DFT results

- Cs2TeO4 (I4/mmm): r2SCAN0 calculated smallest direct gap 4.463 eV
- chalcopyrite zinc tin diphosphide, +0.8% strain applied along the [001] axis: HSE06 hybrid DFT calculated smallest direct gap 1.641 eV, energy relative to the unstrained cell 0.367 meV/atom, uniaxial stress, positive in tension 0.644 GPa [measured: unstrained ZnSnP2 (I-42d): band gap = 1.45 eV (298 K)]
- beryllium dihydride (I-42d), -2.4% strain applied along the [100] axis: HSE06 hybrid DFT calculated smallest direct gap 7.069 eV
- AgYSe2 (C2/m), -1% (010) biaxial strain: TM calculated smallest direct gap 1.807 eV
- CsRbTe (P4/nmm), +3% biaxial strain in the (001) plane: HSE06 hybrid DFT calculated smallest direct gap 2.593 eV
- Al2Ga2BN5 (R3m): HSE06 hybrid DFT calculated smallest direct gap 4.113 eV, hole mass (harmonic mean over directions) 0.644 m_e
- strontium lutetium oxide (Fd-3m), same cell size and shape as CaLu2O4: mBJ calculated smallest direct gap 5.667 eV
- pseudobrookite TiSc2O5: vdW-DF-C09 calculated smallest direct gap 3.329 eV
- copper(I) dicyanamide (Cmcm): RS-DDH calculated smallest direct gap 4.053 eV
- Zn6SeSTe4 (I222): HSE06 hybrid DFT calculated smallest direct gap 1.288 eV
- AgYS2 (P2/m): r2SCAN meta-GGA calculated smallest direct gap 2.402 eV
- TaBi2NaO6 (R3), -3% (10-10) biaxial strain: HSEsol calculated smallest direct gap 4.121 eV
- Zr2N2Se (P63/mmc), at p = 12 GPa: mBJ calculated smallest direct gap 2.190 eV
- Al2InP3 (I-4m2), ε_biax = +2% in the (001) plane, all other strains zero: GGA-PBEsol calculated smallest direct gap 1.675 eV
- lithium metahafnate (Cmmm): TPSS calculated smallest direct gap 4.763 eV
- beryllium monoxide (I4/m), +4.5% (001) biaxial strain: WC calculated smallest direct gap 5.879 eV [measured: unstrained BeO (P63mc): band gap = 10.6 eV]
- orthorhombic silicon(IV) sulfide, -1.5% strain applied along the [010] axis: rev-vdW-DF2 calculated smallest direct gap 2.814 eV
- TiSnO4 (I41/amd), on the lattice of HfSnO4: LDA (VWN) calculated smallest direct gap 2.158 eV
- HgZn4S5 (I-4), -0.8% biaxial strain in the (001) plane: r2SCAN+SOC calculated smallest direct gap 1.906 eV
- TlK2CsCl4 (P2/m), +2.4% (001) biaxial strain: HISS calculated smallest direct gap 5.583 eV, energy relative to the unstrained cell 2.646 meV/atom, mean in-plane stress, positive in tension 0.501 GPa
- Al2B4N3P3 (C222), +1.5% strain applied along the [100] axis: TASK calculated smallest direct gap 1.114 eV
- WTlLu5O12 (P1): GGA-PBEsol calculated smallest direct gap 2.383 eV
- Fr2K2OCl2 (I4/mmm): PBE0-1/3 calculated smallest direct gap 3.587 eV
- NbLa2KO6 (C2/m): MGGAC calculated smallest direct gap 4.400 eV
- TiZrMgO5 (Cmc21), at p = 2 GPa: HISS calculated smallest direct gap 5.952 eV
- Al5PBi2Sb2 (R3m), -0.8% (0001) biaxial strain: HISS calculated smallest direct gap 0.817 eV, energy relative to the unstrained cell 1.496 meV/atom, mean in-plane stress, positive in tension -1.082 GPa
- ordered SrS0.75Se0.25 (Pm-3m): EV93 calculated smallest direct gap 2.965 eV
- PdSeO4 (C2/c): HSE06 hybrid DFT calculated smallest direct gap 3.492 eV
- GaAl3P4 (P3m1), on the lattice of GaAl3As4: HSE06 hybrid DFT calculated smallest direct gap 2.303 eV
- Mg2Cd3SeTe4 (I-4m2), at p = 1 GPa: HSE06 hybrid DFT calculated smallest direct gap 1.984 eV
- ordered Mg0.5Cd0.5S (R3m), +0.75% (0001) biaxial strain: mBEEF calculated smallest direct gap 2.734 eV
- ScInN2 (I41/amd): revTPSS calculated smallest direct gap 1.695 eV